Calculated properties

According to transition-state theory on PBEsol, an isolated Pt adatom on Pt(111) biaxially stretched by 3% (remark: not checked against measurements) has a site-to-site jump frequency per path along the easiest direction at 25 °C of 150000 s⁻¹, a site-to-site jump frequency per path along the easiest direction at 100 °C of 4.3e+06 s⁻¹, a site-to-site jump frequency per path along the easiest direction at 250 °C of 1.9e+08 s⁻¹ and a site-to-site jump frequency per path along the easiest direction at 400 °C of 1.6e+09 s⁻¹.
According to transition-state theory on RPBE with PBEsol's prefactor, a single V adatom on Ru(10-10) (remark: the same calculation in r2SCAN+rVV10 missed its lab check on barriers; the slab's magnetism may be an artefact) has a site-to-site jump frequency per path along the easiest direction at 25 °C of 9.9e+07 s⁻¹, a site-to-site jump frequency per path along the easiest direction at 100 °C of 8.3e+08 s⁻¹, a site-to-site jump frequency per path along the easiest direction at 250 °C of 9.3e+09 s⁻¹ and a site-to-site jump frequency per path along the easiest direction at 400 °C of 3.6e+10 s⁻¹.
At the transition-state theory on RPBE with PBEsol's prefactor level, a single tantalum atom on the (0001) face of zirconium (remark: the same calculation in r2SCAN+rVV10 missed its lab check on barriers; the program warned about an electronic state; the slab's magnetism may be an artefact; only a scale, as the barrier is under 3 kT) shows a site-to-site jump frequency per path along the easiest direction at 250 °C of 7.3e+10 s⁻¹ and a site-to-site jump frequency per path along the easiest direction at 400 °C of 1.4e+11 s⁻¹.
According to transition-state theory on PBEsol with r2SCAN+rVV10's prefactor, a single Ni adatom on Si(100)-(2×1), with one OH and one H on each dimer, and every OH on the same side of the row (remark: the same calculation in r2SCAN+rVV10 missed its lab check on barriers; it lies within the top layers, so is no ordinary adatom; the saddle lies beneath the surface) has a site-to-site jump frequency per path along the easiest direction at 25 °C of 0.082 s⁻¹, a site-to-site jump frequency per path along the easiest direction at 100 °C of 47 s⁻¹, a site-to-site jump frequency per path along the easiest direction at 250 °C of 65000 s⁻¹ and a site-to-site jump frequency per path along the easiest direction at 400 °C of 3.6e+06 s⁻¹.
According to transition-state theory on PBEsol with r2SCAN+rVV10's prefactor, an isolated Ti adatom on strained Ta(110) (in-plane ε_xx = ε_yy = −3%) (remark: not checked against measurements; functionals disagree on its spin) has a site-to-site jump frequency per path along the easiest direction at 25 °C of 1.9e+08 s⁻¹, a site-to-site jump frequency per path along the easiest direction at 100 °C of 1.2e+09 s⁻¹, a site-to-site jump frequency per path along the easiest direction at 250 °C of 9.7e+09 s⁻¹ and a site-to-site jump frequency per path along the easiest direction at 400 °C of 3.1e+10 s⁻¹.
At the transition-state theory on r2SCAN+rVV10 level, a single germanium atom on the (0001) face of zinc (remark: this method missed its lab check on barriers) shows a site-to-site jump frequency per path along the easiest direction at 25 °C of 3.1e+10 s⁻¹ and a site-to-site jump frequency per path along the easiest direction at 100 °C of 7.6e+10 s⁻¹.
According to transition-state theory on RPBE with r2SCAN+rVV10's prefactor, a single Mg adatom on Mo(211) (remark: the same calculation in r2SCAN+rVV10 missed its lab check on barriers) has a site-to-site jump frequency per path along the easiest direction at 25 °C of 9e+08 s⁻¹, a site-to-site jump frequency per path along the easiest direction at 100 °C of 4.6e+09 s⁻¹, a site-to-site jump frequency per path along the easiest direction at 250 °C of 3e+10 s⁻¹ and a site-to-site jump frequency per path along the easiest direction at 400 °C of 8.5e+10 s⁻¹.